Simulation summary

Q: What does PBEsol+U give for KMnF3 [I4/mcm] (-1.5% uniaxial strain along [001]) (remark: not the ground state)?
A: The net spin moment is 1.00 Bohr magnetons per atom.

Q: What does PBEsol give for Mn4Pt2CuAg [C222, #21] (+3% biaxial strain parallel to (001), zero out-of-plane strain)?
A: The net spin moment is 0.02 Bohr magnetons per atom.

Task: estimate the LDA result for FePSe4 [C2/m, #12].
Answer: net spin moment 0.16 Bohr magnetons per atom

Q: What does LDA give for Heusler FeCo2Ge [Fm-3m, #225]?
A: The net spin moment is 1.20 Bohr magnetons per atom.
Experiment gives FeCo2Ge (Fm-3m) a saturation moment per atom of 1.39 μB (at 4.2 or 5 K).

Task: estimate the HSE12s result for chromium diarsenide (CrAs2) [Pnnm, #58] (↑↓↑↓ spin order).
Answer: net spin moment 0.00 Bohr magnetons per atom

Task: estimate the r2SCAN result for MgMoF6 [R-3].
Answer: net spin moment 0.25 Bohr magnetons per atom

Q: What does HSEsol give for CoPt3Ni4 [C2/m, #12]?
A: The net spin moment is 0.82 Bohr magnetons per atom.

Q: What does r²SCAN+rVV10 give for WCr2PtC [P4/mmm, #123] (under biaxial strain of -0.5% in the (001) plane)?
A: The net spin moment is 0.00 Bohr magnetons per atom.